Simulation summary

| Compound | Symmetry | Case | Theory | Remark | Result |
|---|---|---|---|---|---|
| Al$_3$Ir | P6$_3$/mmc, no. 194 | self-supporting film (orientation (11$\bar{2}$0), thickness 0.43 nm), 2-layer slab | RPBE on rescaled r²SCAN geometries | - | DOS at E$_F$ 0.386 states/(eV atom) |
| elementary step HCOOH* + * → COOH* + H* on Ir(100) | - | - | RPBE//rev-vdW-DF2 | - | activation barrier relative to the adsorbed reactant 0.53 eV; transition-state energy referenced to the vapour-phase reactant 0.33 eV |
| Ni | Fm-3m | step along [011] on the (100) surface, unreconstructed, one layer high, from the vicinal (5 -1 1) surface with terraces 6.1 Å wide | PBEsol | the same calculation in r2SCAN+rVV10 missed its lab check | step energy per repeat unit along the edge 210 meV; step line energy 85.7 meV/Å |
| the reaction MoOCl4* → MoCl4* + O* on Si-terminated Mo3Si(110) precovered with 8.9 Si per nm² | - | 1.35 nm² cell | harmonic transition-state theory on rev-vdW-DF2 | this method missed its lab check on clean surfaces' barriers; the surface itself rearranges; only an estimate, as no saddle converged; may be too fast, as any rise to the separated fragments isn't counted | base-10 logarithm of the reactive sticking coefficient at 300 °C 0.0 |
| the gas-phase silylation Cu(hfac)(cod) + SiH4 → Cu(SiH3)(cod) + Hhfac | - | Hhfac: hexafluoroacetylacetone (enol), cod: 1,5-cyclooctadiene, hfac: hexafluoroacetylacetonate | ωB97X-D3(BJ) | - | first reactant's reacting Cu–O bond length 1.99 Å; Cu–O Mayer bond order in the first reactant (reacting bond) 0.80; atomic charge of Cu in the first reactant from Hirshfeld population analysis 0.42 e; H–Si bond length (reacting bond, second reactant) 1.48 Å; Mayer bond order (MBO) of the reactive H–Si bond in the second reactant 0.96 |
| monoclinic zirconia | - | Fe$_{\mathrm{Zr}}$, charge -2, spin 2, about C1 symmetry, nucleus: Fe with 6 O at 2.09 to 2.34 Å, part of the defect and with the most spin | PBEsol on HSE06 geometries | - | spin density integrated over the atom's Voronoi cell 3.619 electrons |
| Si | Fd-3m | cleavage through a sheet of Ge on Si sites in the (111) plane, 7.8 Ge per nm² or 1 per primitive cell of the plane, neutral cell, cut between atomic planes 2.36 Å apart | r²SCAN | - | decohesion stress at 2.2 Å opening without atomic relaxation 2.50 GPa |
| additional N atom in a-Ti$_{35}$Al$_{15}$N$_{50}$ | - | single cell, highest saddle point on the lowest-barrier percolation path, Ti neighbors at 1.81, 1.98 and 2.23 Å | r²SCAN | a learned potential made the glass; no mode is imaginary here, as the unstable one also moves the host | vibration frequency of the softest of the three nitrogen modes in a static host 177 1/cm; intermediate of the three vibrational eigenfrequencies of the N atom in a static host 428 1/cm; highest of the three N vibrational frequencies with host atoms fixed 748 1/cm |